Calculated properties

PBEsol run on tetragonal AlMo2Ti3 (P4/mmm) finished: cell volume per atom = 15.6 A^3/atom
LDA run on rhombohedral BiI6In2Na (R3) finished: ΔH_f = -0.86 eV per atom
PBEsol run on rhombohedral Mg3Ni5O8 (R-3m), substitutional platinum on the nickel site (PtNi) (site 1 of 3), site fraction 1/10 (remark: not the ground state; doubtful: the cells may be in different spin or electronic states, so their differences needn't come from the stated change) finished: substitutional energy = 2.81 eV
PBEsol run on BaSr5ZrO8 (Immm) finished: incompressibility = 91 GPa
MS-B86bl run on orthorhombic In3MgRhSc (Pmma) finished: DOS within ~0.4 eV of E_F = 0.303 states/eV per atom
LDA run on monoclinic Pd2Sr2Zn3(010) surface (C2/m), 10.3 Å slab finished: electron work function = 2.61 eV
PET-OMAD-S (machine-learned potential) run on monoclinic IrSi2Ti2 (C2/m) finished: lowest zone-center optical phonon frequency (negative if imaginary) = 101.8 cm^-1
HSE06 run on orthorhombic Ag6Au5Ga(001) surface (Immm), 6.0 Å slab (remark: doubtful: it includes the strain energy of another functional's geometry) finished: specific surface energy = 0.92 J/m^2
r2SCAN-L run on tetragonal CuNiSi2Y (I-4m2) (remark: doubtful: it includes the strain energy of another functional's geometry) finished: ΔH_f = -0.68 eV per atom
LDA run on tetragonal Pt2Si (I4/mmm) finished: DOS within ~0.4 eV of E_F = 0.261 states/eV per atom
WC run on rhombohedral CaHgI2(11-20) surface (R-3m), 6.6 Å slab finished: specific surface energy = 0.30 J/m^2
r2SCAN run on MgHfAl2 (P4/mmm), Cu substituting for Mg, 1 in 8 finished: lattice parameter a = 4.174 angstrom, length of lattice vector c = 4.053 angstrom, mean dopant-site bond length (CN = 12) = 2.865 angstrom, ΔV_atom/V_atom = -1.549 %
r2SCAN+D3(BJ) run on monoclinic Hf2PtS2Se4 (Cm) (remark: doubtful) finished: electron effective mass m* = 0.95 m0
r2SCAN run on tetragonal CoCsK2O2 (I4/mmm) finished: lattice parameter a = 5.263 angstrom, length of lattice vector c = 9.734 angstrom
r2SCAN run on Li2CaHfF8 (I-4), Zn substituting for Li (site 2 of 2), 1 in 4 finished: substitutional energy = 5.14 eV
r2SCAN+SOC run on orthorhombic InN3Sc2(010) surface (Pmmn), 6.8 Å slab finished: ionization energy = 4.02 eV